First-principles data

Calculations on the band of the bend of OH bonded to Si (mixed with the Si-O stretch of OH bonded to Si; the higher in wavenumber of 2 such; one mode per cell) at the reacting site after the step O-H* + HfCl4 → O-HfCl3* + HCl on low-cristobalite SiO$_{2}$(101) (single-silanol coverage: 4.9 nm⁻²) (lateral cell size 1.6 nm²) with rev-vdW-DF2 (remark: not checked against measurements; the product may have lower forms) yield an infrared intensity per cell for polarization perpendicular to the surface of 48 km/mol.
With r2SCAN ΔSCF, we obtain for a Ga atom (neighbours O at 1.81, 1.83 and 1.94 Å; H at 1.61 Å; nearest metal Ga at 3.05 Å; 1.61 Å from the defect) at an O vacancy holding two H (charge 0; as two H on metals; the missing O was bonded to 1 Ga and 2 Zn; nearest metals Ga at 1.8 Å, Zn at 2.0 Å, Zn at 2.1 Å, Zn at 2.8 Å and Zn at 3.7 Å) in amorphous gallium-zinc oxide (1:1 Ga:Zn) (remark: not checked against measurements; a learned potential made the glass) a Ga 2p core-level binding energy shift relative to the Ga average in the defect-free film of 0.31 eV.
With hybrid DFT (HSE06), we obtain for interstitial O near the β-Ga$_{2}$O$_{3}$(-201)/a-Al$_{2}$O$_{3}$ interface (3.1 Å into the amorphous Al2O3 from interface 1, bonded to 2 Al + 1 O at charge +2, bonded to 3 Al at charge -2, Fermi level at the VBM of β-Ga2O3, against O2 molecules) (remark: one site in one model; its depth differs with its charge; not checked against measurements) a formation energy of the +2 charge state of -1.87 eV, a formation energy of the +1 charge state of -0.80 eV and a formation energy of the -1 charge state of 4.68 eV.
With hybrid DFT (HSE06), we obtain for Se on Si's site next to interstitial F in diamond cubic Si in Fd-3m (charge 0, spin 1/2, about Cs symmetry, nucleus: Si with 3 Si at 2.34 to 2.35 Å and 1 Se at 2.42 Å, with the most spin, mean of 2 alike) (remark: probably depends on the cell's size; sensitive to the k-mesh; the isotropic part lacks core polarization) a Fermi-contact hyperfine coupling a for silicon-29 of -6.08 MHz and an anisotropic ²⁹Si hyperfine constant b (A∥ = a + 2b) of -6.47 MHz.
With LDA on r2SCAN+rVV10 geometries, we obtain for a polar o-phase (Pca21) HfO$_{2}$ (011) film with 12 layers of metal ions and vacuum on both sides (1 O²⁻ relocated to the positive face from the negative face for every 74 Å², 1 by 2 surface cell, polar direction parallel to c) (remark: not checked against measurements; the bare film is only metastable) a reaction energy per pair of charges placed on the surfaces, relative to the clean slab (negative if favourable) of -2.760 eV.
With DFT (r2SCAN), we obtain for a Zn atom (bonded to 5 O; to 4 O without the defect; 3.69 Å from the defect) at an O vacancy (charge 0; the missing O was bonded to 1 In, 2 Ga and 1 Zn; nearest metals In at 1.6 Å, Ga at 2.0 Å, Zn at 2.1 Å, Ga at 2.2 Å and Zn at 3.6 Å) in amorphous multicomponent oxide with In, Ga and Zn cations in a mole ratio of 1:3:2 (remark: such values missed their lab check; a learned potential made the glass) a ⁶⁷Zn C_Q of -14.3 MHz and an asymmetry parameter η of the electric field gradient tensor of 0.84.
With rev-vdW-DF2, we obtain for a stack of 6 WS$_{2}$ monolayers in AbA BcB CaC BcB CaC AbA order (atomic planes listed from the bottom, A/B/C for anions and a/b/c for cations) (remark: not checked against measurements) a separation of the closest atomic planes of layers 1 and 2 (numbered bottom to top) of 3.051 Å, a separation of the closest atomic planes of layers 2 and 3 (numbered bottom to top) of 3.050 Å, a separation of the closest atomic planes of layers 3 and 4 (numbered bottom to top) of 3.051 Å, a separation of the closest atomic planes of layers 4 and 5 (numbered bottom to top) of 3.051 Å and a separation of the closest atomic planes of layers 5 and 6 (numbered bottom to top) of 3.051 Å.
Calculations on the complex formed by a gallium vacancy defect and zinc substituting for gallium (VGa–ZnGa) in α-GaN (overall spin moment 3 μB when the defect charge is -1, 2 μB when it is -2) with HISS (remark: the spin is unsure; the pair isn't bound at some charges; from an extrapolated curve; such barriers missed their lab check, and real ones can be far lower) yield a classical electron trapping barrier from configuration-coordinate potential energy curves, defect charge -1 before capture of 0.52 eV and an E$_{b}$,p (classical, CC diagram, q = -2 before capture) of 0.90 eV.
Calculations on the removal of one surface atom as CF2(g) on diamond(100)-(2×1), with one H on each dimer atom, after replacing 7.9 H per nm² by F (lateral cell area of 1.01 nm²) with r2SCAN+rVV10 (remark: not checked against measurements; an upper bound) yield an energy cost of removal at the easiest site found, with any ligands abstracted from the surface of 8.44 eV.
With DD-RSH-CAM, we obtain for arsenic substituting for zinc (AsZn) in MgZn$_{7}$Se$_{8}$ in F-43m, No. 216 (chemically ordered alloy, 4b site, 4 Se neighbors, mean bond length 2.47 Å) a 300 K emission peak width (FWHM) for capture of a VBM hole by the 0 charge state of 0.50 eV.
Calculations on Sb-doped Zn$_{2}$SnO$_{4}$ (P$_{4122}$) with 6.25% of the Sn sites substituted (7.7×10²⁰ cm⁻³) (periodic charge-neutral doping, pristine r2SCAN lattice constants, SOC not included) with LAK on r2SCAN geometries (remark: not checked against measurements) yield a Fermi level referenced to the CBM in the charged, jellium-compensated undoped cell with as many conduction electrons of 0.947 eV.
With DFT-PBEsol, we obtain for P at the Mo(110)/β-Si$_{3}$N$_{4}$(0001) coincidence interface (one impurity atom per 1.05 nm², near-coincidence match of 15:2 surface cells, in-plane rotation 19.5°, misfit accommodated by straining Si$_{3}$N$_{4}$ 3.6% and 1.5%) (remark: the same calculation in r2SCAN missed its lab check; an idealized interface, with no sites tried inside the Si3N4; the fracture surfaces are metastable; the parted face has a broken bond, near which the guest sits; includes a transfer of charge that parted faces wouldn't have) a free-surface minus interface segregation energy per solute atom (Rice-Wang, negative = embrittling), with the solute on the Si$_{3}$N$_{4}$ fracture surface of 0.61 eV.
With HSE06 on r2SCAN geometries, we obtain for an O atom (bonded to 3 In and 1 Zn; 3.46 Å from the defect) at an O vacancy (charge 0; the missing O was bonded to 1 In and 2 Ga; nearest metals Ga at 1.6 Å, In at 1.7 Å, Ga at 2.2 Å, Zn at 2.9 Å and In at 3.1 Å) in amorphous multicomponent oxide with In, Ga and Zn cations in a mole ratio of 2:3:1 (remark: such values missed their lab check; a learned potential made the glass) a nuclear quadrupole coupling constant C_Q of ¹⁷O of -2.13 MHz.
Calculations on the gas-phase dissociative ionization e⁻ + Sn(hmds)(OH) → Sn(hmds) + OH⁺ + 2 e⁻ (hmds: bis(trimethylsilyl)amido) with PBE0-D3(BJ)//ωB97X-D3(BJ) (remark: not checked against measurements) yield a thermochemical reaction threshold ΔE(0 K) of 16.82 eV.
With DFT (r2SCAN), we obtain for an In atom (bonded to 6 O and 1 H; to 6 O without the defect; 2.37 Å from the defect) at an O vacancy holding one H (charge -1; as H on metal; the missing O was bonded to 2 In and 1 Ga; nearest metals Ga at 1.7 Å, In at 1.8 Å, In at 2.2 Å, Ga at 3.1 Å and Ga at 3.4 Å) in amorphous multicomponent oxide with In, Ga and Zn cations in a mole ratio of 3:2:1 (remark: not checked against measurements; a learned potential made the glass; it may ionize in a larger cell; metals trap two of the electrons, and in HSE06 such forms are almost never as stable as charge +1; without the cell's charged background, about 0.2 eV higher per unit of positive charge; with the core hole its sign may differ) an In 1s binding energy shift in the initial-state approximation, relative to the In mean in the pristine film of -0.14 eV and an In 1s BE shift (initial state only, same atom, defective minus pristine) of -0.02 eV.
Calculations on a Cl atom (bonded to W, and to Ir of the surface; Cl-W 2.58 Å, Cl-surface Ir 2.40 Å) of intact adsorbed WOCl4 on Ir(111), with a quarter layer of O in fcc hollows (2×2) (coverage 0.98 per nm²) with r2SCAN ΔSCF on r2SCAN+rVV10 geometries (remark: its lab check passed, but had no case like this; partly dissociated, with a bond stretched by over 18%; at best metastable, as a reacted form is lower; a bond of the surface opens) yield an E$_{B}$(Cl 2p3/2) (E$_{F}$ = 0, calibrated to one experimental line) of 197.99 eV.
With DD-r2SCAN, we obtain for Ni on Ga's site in zinc-blende GaP in F-43m (net spin 3 μB at charge 0 and 2 μB at charge -1) (remark: such values missed their lab check) a photon energy of vertical emission on electron capture at charge 0, if radiative of 1.70 eV, a vertical photoionization energy for electron emission from charge state -1 of 2.03 eV, an E$_{em}$ for hole capture at q = -1 (vertical, if radiative) of 0.32 eV and a vertical photoionisation energy for hole release from charge state 0 of 0.66 eV.
Calculations on an O atom (bonded to 1 Ga and 2 Zn; 3.92 Å from the defect) at an O vacancy holding two H (charge 0; as two H on metals; the missing O was bonded to 3 In and 1 Ga; nearest metals Ga at 1.9 Å, In at 2.3 Å, In at 2.4 Å, In at 2.8 Å and Zn at 3.3 Å) in low-density a-InGaZnO$_{4}$ (ρ = 5.53 g/cm³) with HSE06 on r2SCAN geometries (remark: such values missed their lab check; a learned potential made the glass; includes a lasting rearrangement of the glass) yield a nuclear quadrupole coupling constant C_Q of ¹⁷O of 4.63 MHz.
With DD-RSH-CAM, we obtain for Re on Y's site in rhombohedral YOF in R-3m (remark: spin-orbit coupling matters here, and is left out; less sure for a partly filled d or f shell; the host's gap may be too wide) a (-3/-2) level relative to the valence band maximum of 7.32 eV and a (-3/-2) level's depth below the conduction band minimum of 1.20 eV.
Calculations on a C atom (in C12H29N3Ta; bonded to 2 H, N and C; one of 4 alike) of the adsorbed product of the step O-H* + Ta(NtBu)(NEt2)3 → O-Ta(NtBu)(NEt2)2* + HNEt2 on hydroxylated α-Al$_{2}$O$_{3}$(0001) termination with 15.3 μ-OH/nm² (surface coverage 0.73 nm⁻²) with PBEsol ΔSCF on r2SCAN+rVV10 geometries (remark: its lab check passed, but had no case like this; the product may have lower forms) yield a C 1s binding energy (referenced to the vacuum level of the adsorbate-free surface, calibrated to one measured line) of 289.26 eV.
With hybrid DFT (HSE06), we obtain for a vacant O site with N introduced at the defect near the boundary between Si$_{4}$O$_{5}$N$_{2}$ and (001)-oriented Si (at a depth of 0.3 Å in amorphous Si$_{4}$O$_{5}$N$_{2}$ from interface 1) (remark: one site in one model; this method missed its lab check) an a$_{iso}$ (14N, atom with the most spin, q = 0) of 19.5 MHz.
With HSE06 on r2SCAN geometries, we obtain for heavily carbon-doped AlSb (F-43m, 1.1×10²¹ dopant atoms/cm³ on 6.25% of the aluminum sites) (non-SOC calculation, ordered array of charge-neutral dopants, undoped r2SCAN+rVV10 cell parameters) (remark: not checked against measurements) a calculated undoped band-gap energy E$_{g0}$ of 1.738 eV and a calculated change in the gap between the host-like VBM and CBM on doping of -0.006 eV.
Calculations on a surface In atom (bonded to 3 P, and to I of the adsorbate; 0.2 Å below the adsorbate-free surface's top heavy atom; one of 2 alike) beside reacted SiH2I2 (split into H2ISi (on In and P) and I (on In)) on bare (110) face of InP (surface coverage 0.68 nm⁻²) with r2SCAN ΔSCF on r2SCAN+rVV10 geometries (remark: its lab check passed, but had no case like this; other products may be lower) yield an In 3d5/2 binding energy shift relative to the substrate peak of 0.13 eV, an initial-state term of ΔE$_{B}$(In 3d5/2) relative to the substrate line of -0.09 eV and an In 3d5/2 final-state shift vs. the substrate line of 0.22 eV.
Calculations on potassium diffusing interstitially in α-quartz GeO$_{2}$ in P3$_{1}$21, No. 152 (path: the lowest for long-range travel along one line, charge +1) with DFT-PBEsol (remark: not checked against measurements) yield a lowest eigenvalue of the saddle-point elastic dipole tensor relative to the orientation-averaged ground state (positive for lattice expansion) of -5.6 eV, a second-largest eigenvalue of the migration dipole tensor P$_{sad}$ − ⟨P$_{gs}$⟩, ground state averaged over its orientations, positive sign for dilation of 1.0 eV and a highest principal value of the activation elastic dipole tensor (saddle point minus orientation-averaged ground state, positive for expansion) of 5.6 eV.
With DFT (r2SCAN), we obtain for selenium substituting for oxygen (SeO) in orthorhombic PbZrO$_{3}$ (4f site, 2-fold Zr coordination, mean distance 2.05 Å) a closest selenium–zirconium distance, charge state -4 of 2.58 Å and a Se off-site displacement, q = -4 of 0.18 Å.
Calculations on gaseous GeCl4(NMe3) (name: tetrachloro(trimethylamine)germanium) with binary-encounter-Bethe (BEB) theory on G0W0 levels//ωB97X-D3(BJ) (remark: not checked against measurements) yield an electron energy at the peak of the ionisation cross section of 70 eV.
Calculations on an intermediate species in the vapor-phase ligand exchange of MoH(O)$_{2}$Br with BH$_{3}$ producing MoH$_{2}$(O)$_{2}$ and BH$_{2}$Br (singlet, whose only reacting bonds are the old Mo-Br and the new Mo-H, off the path) with PBE0-D3(BJ)//ωB97X-D3(BJ) (remark: not checked against measurements) yield a relative enthalpy at 298 K (vs. separated reactants) of -163.0 kJ mol⁻¹.
Calculations on the gas-phase protolysis W((CH3)3CN)2(N(CH3)2)2 + CH3OH → W((CH3)3CN)2(N(CH3)2)(CH3O) + HN(CH3)2 with transition-state theory with Eckart tunneling on ωB97M-V//ωB97X-D3(BJ) (remark: this method missed its lab check on rates) yield a log10 of the ratio of reaction rate to collision rate at 100 °C in the high-pressure limit of -7.2, a log10 of the ratio of reaction rate to collision rate at 200 °C in the high-pressure limit of -7.1, a log10 of the ratio of reaction rate to collision rate at 300 °C in the high-pressure limit of -6.9 and a log10 of the ratio of reaction rate to collision rate at 400 °C in the high-pressure limit of -6.8.
Calculations on a Cl atom (bonded to Cl) of intact adsorbed Cl2 on bare (0001) face of beta-Si$_{3}$N$_{4}$ (surface coverage 0.67 nm⁻²) with PBEsol ΔSCF on r2SCAN+rVV10 geometries (remark: its lab check passed, but had no case like this; the surface is metastable, as it has a lower form; at best metastable, as a reacted form is lower; less sure, as electrons probably drifted into a level that the hole pulls down) yield a Cl 2p3/2 binding energy (referenced to the vacuum level of the adsorbate-free surface, calibrated to one measured line) of 204.39 eV.
With rev-vdW-DF2, we obtain for HCO on Ru(0001) with 2.9 preadsorbed PF$_{3}$ per nm² (simulation cell of 1.02 nm² in the surface plane) a q$_{Bader}$(ads) of -0.55 e, an adsorbate-induced work function change of -0.11 eV and a maximum harmonic vibrational wavenumber of the adsorbate of 2925 cm^-1.
Calculations on an O atom (bonded to 3 In and 1 Ga; 3.95 Å from the defect) at an O vacancy with one H 2.9 Å away (charge -1; as H on metal; the missing O was bonded to 2 In, 1 Ga and 1 Zn; the metals nearest to the vacant site are Ga at 1.4 Å, In at 2.0 Å, In at 2.2 Å, Zn at 2.4 Å and Ga at 3.2 Å) in amorphous multicomponent oxide with In, Ga and Zn cations in a mole ratio of 3:1:1 with DFT (r2SCAN) (remark: not checked against measurements; a learned potential made the glass; the structure isn't a minimum in HSE06; it may ionize in a larger cell; metals trap two of the electrons, and in HSE06 such forms are almost never as stable as charge +1; without the cell's charged background, about 0.2 eV higher per unit of positive charge; with the core hole its sign may differ) yield an O 1s binding energy shift in the initial-state approximation, relative to the O mean in the pristine film of -0.33 eV and an O 1s BE shift (initial state only, same atom, defective minus pristine) of -0.14 eV.
With r2SCAN+rVV10 on rev-vdW-DF2 geometries, we obtain for an ordered monolayer of the amine C6H7N (R-NH2 → RNH2*, R = phenyl) on clean (110) facet of RuAl (2-molecule cell, 3.19 molecules/nm²) (remark: not checked against measurements; r2SCAN+rVV10's magnetism here may be an artefact) a work function of the bare surface of 4.82 eV.